Computed values

* bare tetragonal SrTiO3(001), TiO2-ended, ordered monolayer of the phosphonic acid C8H19O3P (R-PO(OH)2 → RPO3H* + H*, R = octyl, H* on a surface anion): optB88-vdW on rev-vdW-DF2 geometries (remark: not checked against measurements; a small difference, which magnifies errors; at one density or more, a proton has passed between the heads, so the equation gives their average form) ΔE per added molecule (3.30 → 4.95 molecules/nm², ΔE < 0 favorable) -2.2 eV
* clean palladium (111) surface, ordered monolayer of the thiol C10H5F17S (R-SH → RS* + ½ H2, R = 1H,1H,2H,2H-perfluorodecyl): BEEF-vdW on rev-vdW-DF2 geometries (remark: not checked against measurements; r2SCAN+rVV10's magnetism here may be an artefact; a small difference, which magnifies errors) ΔE per added molecule (2.54 → 3.05 molecules/nm², ΔE < 0 favorable) -0.7 eV, ΔE per added molecule (3.05 → 3.81 molecules/nm², ΔE < 0 favorable) -2.6 eV